Computed values

Within LAK on r2SCAN geometries, an O atom (bonded to 1 In and 2 Ga; to 2 In and 2 Ga without the defect; 3.41 Å from the defect) at interstitial H (charge -1; as a hydroxyl; nearest metals In at 2.5 Å, In at 2.5 Å, In at 2.5 Å, Ga at 2.9 Å and Ga at 3.1 Å) in amorphous In-Ga oxide (In:Ga = 1:2) (remark: such values missed their lab check; a learned potential made the glass; metals trap two of the electrons, and in HSE06 such forms are almost never as stable as charge +1; includes a lasting rearrangement of the glass) is found to have an oxygen-17 quadrupolar coupling C_Q of 5.74 MHz.